Computed values

1. GeBi2Se4 in R3m, sheet, 1 layer: r2SCAN+rVV10 (remark: doubtful) electron affinity 4.76 eV
2. Al1 Ga5 Ti4 Zn2 in Cm: PET-OMAD-S (machine-learned potential) bulk modulus 106 GPa
3. Al3 As5 B1 Ga1 in Imm2: HSEsol calculated smallest direct gap 1.422 eV
4. rhombohedral perovskite BiAlO3, substitutional Ta on the Bi site, substituted fraction x = 1/8: GGA-PBEsol (remark: doubtful: the moment doesn't fit the electron count, so bands are partly filled on this k-mesh) net spin moment of the cell 1.776 μB, largest spin moment on one atom 0.934 μB
5. Ca2 Ir1 Rh3 in R-3m, neutral Rh-on-Ir antisite, cell size N_atoms = 24: GGA-PBEsol density of states within about 0.4 eV of the Fermi level 1.056 states/eV per atom
6. C1 Hf1 Te1 Zr1 in P6_3mc, neutral Te-on-Hf antisite, 32-atom host supercell, chemical potentials taken from the elemental phases: r²SCAN formation energy 5.79 eV
7. Ag1 Co1 F4 in Cmmm: MS-B86bl (remark: not the ground state) calculated gap between filled and empty levels 0.130 eV
8. Ag1 K2 Rb3 Sb2 in R-3m: GGA-PBEsol shear modulus (Hill average) 7.31 GPa, Young's modulus (Hill average) 19.02 GPa, elastic constant C11 30.73 GPa, elastic constant C12 11.73 GPa, elastic constant C13 4.58 GPa